DFT results

harmonic transition-state theory on RPBE//rev-vdW-DF2 run on the reaction Mo(C6H6)2* → Mo(C6H6)* + C6H6* on Mo(110) precovered with 4.6 H per nm², 1.75 nm² cell (remark: a lower path, on which other bonds change too, may exist; the path may rise further; only an estimate, as no saddle converged; may be too fast, as any rise to the separated fragments isn't counted) finished: log10 k_fwd (s⁻¹) at 200 °C = 2.8, log10 k_fwd (s⁻¹) at 300 °C = 4.4, log10 k_fwd (s⁻¹) at 400 °C = 5.6
transition-state theory on rev-vdW-DF2//r2SCAN+rVV10 run on a-Si3N4 surface bearing 4.3 NH2 groups and 4.3 NH groups per nm², 1,3-diisopropylimidazol-2-ylidene adsorbed, 2.33 nm² cell (remark: not checked against measurements; one patch of a glass that a learned potential made; the slab has a lower form) finished: activation energy for molecular desorption from the Arrhenius equation at 250 °C = 0.92 eV, log10(k_des/s⁻¹) for molecular desorption at 150 °C = 6.5, log10(k_des/s⁻¹) for molecular desorption at 250 °C = 8.7, log10(k_des/s⁻¹) for molecular desorption at 350 °C = 10.1, log10(k_des/s⁻¹) for molecular desorption at 450 °C = 11.1
r2SCAN + Boltzmann transport with electron-phonon scattering run on Ga in Cmce, axes a < c < b (remark: may not be converged) finished: a-axis phonon-limited resistivity at 295 K = 7.21 μΩ cm, ρb(295 K), phonon-limited = 50.9 μΩ cm, electrical resistivity due to phonon scattering at 295 K, current along c = 17.0 μΩ cm, 295 K lattice-scattering resistivity ρph (harmonic mean over the three principal axes) = 13.8 μΩ cm, phonon-limited electron mean free path at 295 K, calculated as ρλ divided by the phonon-limited resistivity = 13.4 nm
RPBE-D3//r2SCAN+rVV10 run on B2H6 on the (101) surface of α-cristobalite SiO2 carrying 4.9 Si–CH3 groups per nm², coverage 0.61 per nm², intact (remark: not checked against measurements) finished: electronic adsorption energy ΔE_ads, exothermic negative = -0.26 eV
transition-state theory on r2SCAN+rVV10 run on W(110) (clean surface), reaction Hf(OtBu)4 → Hf(OtBu)3* + OtBu* (Hf(OtBu)4 = tetrakis(tert-butoxo)hafnium) at a full inhibitor layer of pyridine (bound by pyridine → C5H4N* + ½ H2; 4.7 per nm²), 1.48 nm² cell, gas at 10 Pa (remark: not checked against measurements; a structure isn't fully relaxed; from a constrained structure, not a true saddle; the inhibitors move aside, over an unknown barrier; with estimated vibrations) finished: log10 of the prefactor of the reaction from the adsorbed state in s⁻¹ at 250 °C = 9.8, log10 of the rate constant from the adsorbed state in s⁻¹ at 250 °C = -38.8
HSE06 on r2SCAN geometries run on amorphous In-Ga-Zn oxide (In:Ga:Zn = 3:2:1), In atom (bonded to 6 O; 3.79 Å from the defect) at an O vacancy (charge +2; the missing O was bonded to 3 In and 1 Ga; nearest metals In at 2.1 Å, In at 2.5 Å, In at 2.5 Å, Ga at 2.8 Å and Ga at 3.7 Å) (remark: such values missed their lab check, which had only other elements; a learned potential made the glass) finished: C_Q(¹¹⁵In) = 248 MHz
r2SCAN+rVV10 run on zinc blende AlN doped with 8.33% Dy on the cation sites, stress-free, one quasi-random Al44Dy4N48 cell (remark: not checked against measurements) finished: energy difference from the wurtzite phase, E − E_wurtzite = 58.1 meV per formula unit
rev-vdW-DF2//r2SCAN+rVV10 run on RuCpEt(CO)2 adsorbed on amorphous Si2N2O with 1.7 NH2, 3.4 OH and 3.4 NH per nm², coverage 0.85 per nm², intact (remark: not checked against measurements; one small patch, and a learned potential made the glass; the surface is metastable, as it has a lower form) finished: electronic adsorption energy ΔE_ads, exothermic negative = -0.72 eV
HISS + one-dimensional multiphonon theory with HSE06 coupling run on diamond-cubic germanium, complex formed by a substitutional C atom and H at an interstitial site, net spin 1 μB at charge 0 and 0 μB at charge -1, in a metastable form at charge 0 (remark: it has rearranged away from the named sites; from an extrapolated curve; such values missed their lab check badly, and real capture can be far faster) finished: direct MPE electron capture cross section at room temperature (initial charge 0) = 1.8e-15 cm²
DFT (r2SCAN) run on F-43m phase of GaAs with C-for-Ga substitution at 6.25% of the Ga positions (doping level 1.4×10²¹ cm⁻³), periodic array of neutral dopants, at the undoped r2SCAN lattice, no spin-orbit coupling (remark: not checked against measurements; its carriers are neither clearly free nor bound) finished: doping-induced valence band edge shift (aligned at the host cores) = -0.057 eV, remaining spectral weight at the top of the valence band = 93 %, VBM weight on C = 1.1 %
r2SCAN+rVV10 run on H/Si(111), reaction SiHCl3(g) + H* → SiHCl2* + HCl(g) (exchange with a surface group; the two bonds swap partners) at a surface Si atom, 1.15 nm² cell (remark: not checked against measurements) finished: energy of adsorption of the unreacted species (exothermic taken as negative) = -0.25 eV, energy of the separated products relative to the separated reactants = 0.62 eV, net energy change for adsorption plus surface reaction, starting from separated reactants and excluding product desorption = 0.41 eV, energy of desorption of the volatile reaction product = 0.21 eV
rev-vdW-DF2 run on one carbon atom incorporated on the silicon sublattice of NiSi at 4.9 Å below the Ni/Si-terminated (111) face, axes b < a < c finished: signed vertical distance of C above the clean slab's top atoms = -5.09 Å, C displacement from the ideal lattice site = 0.26 Å, closest carbon–nickel contact distance = 1.95 Å, net Bader charge of C = -0.68 e, maximum host-atom displacement = 0.47 Å